{"formula": "GaCuMn(10-10)", "sg": "P-62m", "case": "thickness t = 8.1 Å", "xc": "r2SCAN+rVV10", "remark": "doubtful: it includes the strain energy of another functional's geometry", "surface energy γ [J m⁻²]": 1.59}
{"formula": "Tl2Se3(010)", "sg": "C2/c", "case": "thickness t = 6.3 Å", "xc": "PBEsol", "surface energy γ [J m⁻²]": 0.19}
{"formula": "ZnAgNiLa2(001)", "sg": "P21/m", "case": "thickness t = 13.8 Å", "xc": "PBEsol", "surface energy γ [J m⁻²]": 0.81}
{"formula": "ZrHfCS(11-20)", "sg": "R3m", "case": "thickness t = 6.7 Å", "xc": "PBEsol", "surface energy γ [J m⁻²]": 2.57}
{"formula": "Al2In2NP3(11-20)", "sg": "P3m1", "case": "thickness t = 9.6 Å", "xc": "CHGNet 0.3.0 (machine-learned potential)", "surface energy γ [J m⁻²]": 0.36}
{"formula": "GaZn2NO2(100)", "sg": "Cmc21", "case": "thickness t = 14.4 Å", "xc": "HISS", "remark": "doubtful: it includes the strain energy of another functional's geometry", "surface energy γ [J m⁻²]": 0.88}
{"formula": "BiY2SbO8(010)", "sg": "Cmmm", "case": "thickness t = 3.6 Å", "xc": "SevenNet-0 (machine-learned potential)", "surface energy γ [J m⁻²]": 0.79}
{"formula": "cubic AlNaCs2F6(110)", "case": "thickness t = 6.1 Å", "xc": "HSE06", "surface energy γ [J m⁻²]": 0.32}
{"formula": "Ga2ZnRuSc4(10-10)", "sg": "R-3m", "case": "thickness t = 4.0 Å", "xc": "HSE06", "remark": "doubtful: it includes the strain energy of another functional's geometry", "surface energy γ [J m⁻²]": 1.60}
{"formula": "GeO2(010)", "sg": "Cc", "case": "thickness t = 4.5 Å", "xc": "MACE-MPA-0+D3(BJ) (machine-learned potential)", "surface energy γ [J m⁻²]": 0.49}
{"formula": "GaIn2Sb3(010)", "sg": "Imm2", "case": "thickness t = 20.3 Å", "xc": "PBEsol", "surface energy γ [J m⁻²]": 0.47}
{"formula": "VTaGe(100)", "sg": "P4/nmm", "case": "thickness t = 3.6 Å", "xc": "r2SCAN", "surface energy γ [J m⁻²]": 2.45}
{"formula": "Zn2RuHf3(110)", "sg": "P4/mmm", "case": "thickness t = 6.9 Å", "xc": "PBEsol", "surface energy γ [J m⁻²]": 2.00}
{"formula": "MoCrCN(11-20)", "sg": "P3m1", "case": "thickness t = 7.0 Å", "xc": "LDA", "remark": "doubtful: it includes the strain energy of another functional's geometry", "surface energy γ [J m⁻²]": 3.07}
{"formula": "PtB(10-10)", "sg": "P-3m1", "case": "thickness t = 8.0 Å", "xc": "HSE06", "remark": "doubtful: it includes the strain energy of another functional's geometry", "surface energy γ [J m⁻²]": 1.76}
{"formula": "NbTe4(100)", "sg": "P4/mcc", "case": "thickness t = 6.5 Å", "xc": "MACE-MPA-0 (machine-learned potential)", "surface energy γ [J m⁻²]": 0.13}